[rev-vdW-DF2] bare Pt(111), ordered monolayer of the thiol C12H26S (R-SH → RS* + ½ H2, R = dodecyl), 3.75 molecules per nm², 1 per cell (remark: this kind of calculation missed its lab check; such tilts were far too large): chain tilt θt away from the perpendicular to the surface = 48 degrees
[r²SCAN] Pca2_1 HfO2:(La,Ce) with 6.25% La and 3.12% Ce on the cation sublattice and 1.56% charge-compensating V_O on the O sublattice, σ = 0, Hf29La2CeO63 SQS (one configuration), monodomain, direction 1 = longest axis, direction 3 = +P defined from the fluorite structure (remark: not checked against measurements): piezoelectric stress coefficient e33 = -1.39 C/m², piezoelectric stress coefficient e31 = -1.69 C/m², piezoelectric stress coefficient e32 = -1.41 C/m², piezoelectric stress coefficient e15 = -0.30 C/m², piezoelectric stress coefficient e24 = 0.58 C/m²
[ωB97M-V without VV10//ωB97X-D3(BJ)] gaseous SiH3(nPr), name: propylsilane: magnitude of the dipole moment = 0.88 D
[ωB97M-V/SMD//B3LYP-D4 with 12 explicit outer waters and a learned potential's vibrations] aqueous conversion of [Ge(HPO4)(OH)3]⁻ (tetrahedral, singlet, ligand bound by 1 phosphoryl O, protonated at phosphoryl O) to [Ge(H2PO4)(OH)4]⁻ (trigonal bipyramidal, singlet, ligand bound by 1 phosphoryl O, protonated at phosphoryl O ×2), balanced by liquid water; ligand, in any protonation state: phosphate (remark: not checked against measurements; unsure by about 10 kJ/mol): standard free energy change ΔG° at 25 °C = 16.0 kJ/mol